Computed values

crystal, symmetry, case, method, N(E) within ~0.4 eV of E_F [states/eV per atom], largest local magnetic moment (spin contribution) [μB]
TiTaNb2Co8, P-4m2, "W substituting for Nb, 1 in 4", LDA, 1.490, 0.001